Calculated properties

Formula	Space group	Case	Functional	Remark	Result
trigonal tantalum niobium nitride (TaNbN)	P31m	As at the N position (site 1 of 2), on 1 of 9 sublattice sites	SCAN	-	electronic density of states near the Fermi level (within about 0.4 eV) 0.416 states/eV per atom
ZrTi2TaSi8	Pmm2	Sb substituting for Si (site 4 of 8), 6.25% Sb	DFT (r2SCAN)	-	electronic density of states near the Fermi level (within about 0.4 eV) 0.372 states/eV per atom
tr6-calcium disilicide	-	neutral Si vacancy (site 2 of 2), 24-site supercell	DFT-PBEsol	-	electronic density of states near the Fermi level (within about 0.4 eV) 0.269 states/eV per atom
RhCuAl6	P4/mmm	Ge substituting for Al (next to 9 Al and 4 Rh), 1 in 24	DFT-PBEsol	doubtful	electronic density of states near the Fermi level (within about 0.4 eV) 0.406 states/eV per atom
Fe3Sn	P63/mmc	Ge substituting for Sn, 1 in 6	DFT-PBEsol	-	electronic density of states near the Fermi level (within about 0.4 eV) 0.771 states/eV per atom; DOS spin polarization near EF -24.48 %; net magnetic moment of the simulation cell (spin only) 38.85 Bohr magnetons; largest single-site spin moment (m_max) 2.188 Bohr magnetons
orthorhombic tungsten titanium oxide (WTi3O8)	Cmmm	Bi at the Ti position (site 1 of 2), on 1 of 6 sublattice sites	PBE+U	-	electronic density of states near the Fermi level (within about 0.4 eV) 0.209 states/eV per atom; DOS spin polarization near EF 49.30 %; net magnetic moment of the simulation cell (spin only) 3.022 Bohr magnetons; largest single-site spin moment (m_max) 0.713 Bohr magnetons
vulcanite copper monotelluride	-	-	PBEsol+D3	-	electronic density of states near the Fermi level (within about 0.4 eV) 0.344 states/eV per atom
monoclinic titanium platinum silicide (TiPt3Si4)	Pm	neutral Si vacancy (site 3 of 4), 32-site supercell	rev-vdW-DF2	-	electronic density of states near the Fermi level (within about 0.4 eV) 0.519 states/eV per atom
W2As2IBr	Pm	-	DFT (r2SCAN)	-	electronic density of states near the Fermi level (within about 0.4 eV) 0.449 states/eV per atom
tetragonal niobium telluride (Nb5Te4)	I4/m	neutral interstitial Nb, 27-site supercell	DFT-PBEsol	-	electronic density of states near the Fermi level (within about 0.4 eV) 0.663 states/eV per atom
orthorhombic iridium molybdenum oxide (IrMoO5)	Amm2	neutral Ir vacancy, 28-site supercell	DFT-PBE	-	electronic density of states near the Fermi level (within about 0.4 eV) 0.272 states/eV per atom
HfZrTi2N2	Cmmm	-	optB88-vdW	-	electronic density of states near the Fermi level (within about 0.4 eV) 0.525 states/eV per atom
rhombohedral NbW3S4Te4	R3m	-	r²SCAN+D3(BJ)-ATM	doubtful	electronic density of states near the Fermi level (within about 0.4 eV) 0.266 states/eV per atom
monoclinic PbSi5Ge3C3	Cm	-	DFT (r2SCAN)	-	electronic density of states near the Fermi level (within about 0.4 eV) 0.140 states/eV per atom; PbSi5Ge6–PbSi5C6 mixing energy (Cm endmembers as reference) 291.7 meV atom⁻¹
monoclinic ordered PtNiGe0.75Si1.25	Pm	-	DFT-PBE	-	electronic density of states near the Fermi level (within about 0.4 eV) 0.281 states/eV per atom
monoclinic hafnium titanium tantalum silicide (HfTi2TaSi8)	Pm	-	DFT (r2SCAN)	-	electronic density of states near the Fermi level (within about 0.4 eV) 0.335 states/eV per atom